Computed values

AuKRb2O2 in No. 58 by r2SCAN+rVV10 → electrons per atom (filled shells, Rb 4p) 5.9, band centre from the valence band top (filled shells, Rb 4p) -11.09 eV, electrons per atom (filled shells, K 3p) 5.9, band centre from the valence band top (filled shells, K 3p) -13.75 eV, electrons per atom (filled shells, Au 5d) 9.4, band centre from the valence band top (filled shells, Au 5d) -3.27 eV
Mn2SrCsCl8 in No. 147 by r2SCAN+U+rVV10 → electrons per atom (filled shells, Cs 5p) 6.0, band centre from the Fermi level (filled shells, Cs 5p) -6.45 eV, electrons per atom (filled shells, Mn 3d) 5.1, band centre from the Fermi level (filled shells, Mn 3d) -2.97 eV, electrons per atom (filled shells, Cl 3p) 5.6, band centre from the Fermi level (filled shells, Cl 3p) -1.95 eV
Ti3Pd4Si4 in Immm by r2SCAN → electrons per atom (filled shells, Ti 3d) 2.9, band centre from the Fermi level (filled shells, Ti 3d) -1.83 eV, electrons per atom (filled shells, Pd 4d) 9.2, band centre from the Fermi level (filled shells, Pd 4d) -4.42 eV, electrons per atom (filled shells, Si 3p) 3.1, band centre from the Fermi level (filled shells, Si 3p) -3.88 eV
UScPo3 in Cmcm by r2SCAN+rVV10 → electrons per atom (filled shells, Po 6p) 4.5, band centre from the Fermi level (filled shells, Po 6p) -2.92 eV
Pd6Ge2As in No. 189 by r2SCAN → electrons per atom (filled shells, Pd 4d) 9.3, band centre from the Fermi level (filled shells, Pd 4d) -3.66 eV, electrons per atom (filled shells, Ge 4s) 1.4, band centre from the Fermi level (filled shells, Ge 4s) -9.62 eV, electrons per atom (filled shells, Ge 4p) 2.7, band centre from the Fermi level (filled shells, Ge 4p) -4.44 eV
InCu6Y12 in No. 204 by r2SCAN → electrons per atom (filled shells, Y 4d) 2.1, band centre from the Fermi level (filled shells, Y 4d) -1.48 eV, electrons per atom (filled shells, Cu 3d) 9.7, band centre from the Fermi level (filled shells, Cu 3d) -3.54 eV, electrons per atom (filled shells, In 5s) 1.2, band centre from the Fermi level (filled shells, In 5s) -5.68 eV
AuCu3-type Ir3U by r2SCAN → electrons per atom (filled shells, U 6d) 3.3, band centre from the Fermi level (filled shells, U 6d) -4.31 eV, electrons per atom (filled shells, U 5f) 2.9, band centre from the Fermi level (filled shells, U 5f) -2.05 eV, electrons per atom (filled shells, Ir 5d) 7.7, band centre from the Fermi level (filled shells, Ir 5d) -3.57 eV
mercury selenide in No. 62 by r2SCAN+rVV10 → electrons per atom (filled shells, Hg 5d) 9.9, band centre from the valence band top (filled shells, Hg 5d) -6.89 eV, electrons per atom (filled shells, Se 4p) 4.9, band centre from the valence band top (filled shells, Se 4p) -2.65 eV